First-principles data

SevenNet-l3i5 (machine-learned potential) predicts that orthorhombic Al3 Ca4 Rh1 [Pmm2, No. 25] has a volume per atom of 27.0 Å^3/atom.

r2SCAN predicts that Pb7SnSe8 [Fm-3m] has a formation energy from the elements of -0.65 eV atom⁻¹.